Computed values

Task: estimate the r²SCAN result for orthorhombic sodium pentasulfide (Na₂S₅) (Pnma, orthorhombic).
Answer: high-frequency dielectric constant ε∞ (r2SCAN) 4.15

Q: What does r²SCAN give for orthorhombic Zn₂AsN₃ (Cmc2₁, orthorhombic)?
A: The high-frequency dielectric constant ε∞ (r2SCAN) is 5.74.

Q: What does r²SCAN give for metamunirite (sodium metavanadate)?
A: The high-frequency dielectric constant ε∞ (r2SCAN) is 3.33.

Task: estimate the r²SCAN result for ThFe4Sb12 (Im-3).
Answer: high-frequency dielectric constant ε∞ (r2SCAN) 31.55